DFT-r2SCAN predicts that an O atom (bonded to 1 In and 2 Ga; 2.78 Å from the defect) at an O vacancy holding one H (charge +1; as H on metal; the missing O was bonded to 1 In and 3 Ga; nearest metals Ga at 1.9 Å, Ga at 1.9 Å, Ga at 2.4 Å, In at 2.7 Å and Ga at 3.2 Å) in a-InGaO (In:Ga = 1:2) (remark: not checked against measurements; a learned potential made the glass; without the cell's charged background, about 0.2 eV higher per unit of positive charge; with the core hole its sign may differ) has an O 1s binding energy shift without final-state effects, relative to the O average in the defect-free film of 0.01 eV and a change in the atom's initial-state O 1s binding energy on introducing the defect of -0.06 eV.
DFT-r2SCAN predicts that an O atom (bonded to 3 Ga; 2.68 Å from the defect) at interstitial H (charge -1; as H on metal; nearest metals Zn at 1.6 Å, Ga at 1.8 Å, Ga at 2.7 Å, Ga at 2.8 Å and Ga at 2.8 Å) in amorphous Ga-Zn oxide (Ga:Zn = 5:1) (remark: not checked against measurements; a learned potential made the glass; usually not the lowest form at this charge; without the cell's charged background, about 0.2 eV higher per unit of positive charge; with the core hole its sign may differ) has an O 1s binding energy shift without final-state effects, relative to the O average in the defect-free film of -0.08 eV and a change in the atom's initial-state O 1s binding energy on introducing the defect of -0.35 eV.
DFT-r2SCAN gives an O atom (bonded to 4 Zn; 3.04 Å from the defect) at interstitial H (charge -1; as H on metal; nearest metals Zn at 1.7 Å, Ga at 1.8 Å, In at 2.6 Å, Ga at 3.0 Å and Zn at 3.0 Å) in amorphous oxide with a metal composition of In:Ga:Zn = 2:1:3 (remark: not checked against measurements; a learned potential made the glass; usually not the lowest form at this charge; without the cell's charged background, about 0.2 eV higher per unit of positive charge; with the core hole its sign may differ) an O 1s binding energy shift without final-state effects, relative to the O average in the defect-free film of -0.06 eV and a change in the atom's initial-state O 1s binding energy on introducing the defect of 0.10 eV.
DFT-r2SCAN gives an O atom (bonded to 3 Ga; 3.09 Å from the defect) at an O vacancy with two H 4.0 and 5.8 Å away (charge +2; as one H on metal and a hydroxyl; the missing O was bonded to 3 Ga; the metals nearest to the vacant site are Ga at 2.1 Å, Ga at 2.2 Å, Ga at 2.6 Å, Ga at 2.8 Å and Ga at 3.0 Å) in a-InGaO (In:Ga = 1:5) (remark: not checked against measurements; a learned potential made the glass; includes a lasting rearrangement of the glass; without the cell's charged background, about 0.2 eV higher per unit of positive charge; with the core hole its sign may differ) an O 1s binding energy shift without final-state effects, relative to the O average in the defect-free film of -0.20 eV and a change in the atom's initial-state O 1s binding energy on introducing the defect of -0.24 eV.